With r2SCAN with HSE06 band edges, we obtain for a LaRh3/Si (111) Schottky contact (remark: this method failed its lab check) an electron barrier of 0.58 eV and a hole barrier of 0.54 eV.
With HSE06+SOC, we obtain for the interface of HgxCd1−xSe (x = 0.375) with CdSe, (001) orientation, at the in-plane lattice constant of CdSe an electron barrier from the first layer into the second of 0.457 eV, a hole barrier from the first layer into the second of 0.224 eV, a calculated first layer's gap of 0.706 eV and a calculated second layer's gap of 1.387 eV.
With r2SCAN+rVV10 with HSE06 band edges, we obtain for a film of hexagonal InGaO3 (11-20) on pyrite-type PtAs2 (100) a valence offset (film less substrate) of -2.64 eV and a conduction offset (film less substrate) of -0.06 eV.
With r2SCAN+rVV10 with HSE06 band edges, we obtain for the interface between Ir (111) and MgAl2O4 (001) an electron barrier of 4.04 eV.